Simulation summary

* monoclinic Al5N3As2 [C2]: MACE-MPA-0+D3(BJ) (machine-learned potential) heat of formation -0.9 eV atom⁻¹
* Sc2GaAl2N5 [I-4m2]: r2SCAN meta-GGA (remark: doubtful) directional harmonic mean hole mass ⟨1/m_h*⟩⁻¹ 0.951 m_0